Computed values

Formula, Symmetry, System, Theory, Remark, VBM depth below vacuum [eV]
ZnBi2F12, P-1, "sheet, 2 layers", rVV10, -, 10.58
triclinic HgHI, P1, "atomically thin sheet, 2 layers", HSE06+D3, doubtful, 6.60